| compound | space group | system | method | remark | surface energy [J/m²] |
|---|---|---|---|---|---|
| β-diniobium carbide(112̄0) surface | - | 8.1 Å thin film | HSE06 hybrid DFT | doubtful: it includes the strain energy of another functional's geometry | 3.51 |
| Mg₂Au₃Bi(101) surface | P4/mmm, No. 123 | 15.8 Å thin film | optB88-vdW | doubtful: it includes the strain energy of another functional's geometry | 1.03 |
| Ca₆GaAl(100) surface | I4/mmm, No. 139 | 13.1 Å thin film | DFT-LDA | doubtful: it includes the strain energy of another functional's geometry | 0.65 |
| Ag₂SiAs₂(110) surface | I4̄2d, No. 122 | 9.6 Å thin film | MACE-MPA-0 (machine-learned potential) | - | 0.40 |
| TiTaCN(112̄0) surface | R3m, No. 160 | 4.6 Å thin film | r2SCAN meta-GGA | - | 3.30 |
| BaPdGe(110) surface | P2₁3, No. 198 | 14.3 Å thin film | r2SCAN meta-GGA | - | 0.83 |
| ScZr₃Cu₄(110) surface | P4/mmm, No. 123 | 11.3 Å thin film | r2SCAN meta-GGA | - | 1.61 |
| YPt₅Al₂(100) surface | I4/mmm, No. 139 | 10.2 Å thin film | BEEF-vdW | doubtful: it includes the strain energy of another functional's geometry | 1.67 |
| ruthenium monoboride (RuB) | P6₃/mmc, No. 194 | (101̄0) surface plane, 12.3 Å thin film | vdW-DF-C09 | doubtful: it includes the strain energy of another functional's geometry | 2.74 |
| Ca₃PdIn₃Sn₂(101̄0) surface | P6̄2m, No. 189 | 6.5 Å thin film | BEEF-vdW | doubtful: it includes the strain energy of another functional's geometry | 0.69 |
| hexagonal zirconium monoxide(101̄0) surface | - | 12.1 Å thin film | HSE06 hybrid DFT | doubtful: it includes the strain energy of another functional's geometry | 2.53 |
| Sc₃Rh₂Ag(110) surface | P4/mmm, No. 123 | 6.8 Å thin film | r2SCAN+D3(BJ)-ATM | - | 1.66 |
| RbY2TlS4 | P-6m2 | (11-20) surface, 10.0 Å film | MACE-MPA-0 (machine-learned potential) | - | 0.60 |
| TaNbW6 | Imm2 | (010) surface, 9.0 Å film | r2SCAN+SOC | doubtful: it includes the strain energy of another functional's geometry | 3.31 |
| CuAlSTe(010) surface | Cc, No. 9 | 4.0 Å thin film | PBEsol+D3(BJ) | doubtful: it includes the strain energy of another functional's geometry | 0.74 |
| CoAg(101̄0) surface | P3̄m1, No. 164 | 7.0 Å thin film | HSE06 hybrid DFT | doubtful: it includes the strain energy of another functional's geometry | 1.00 |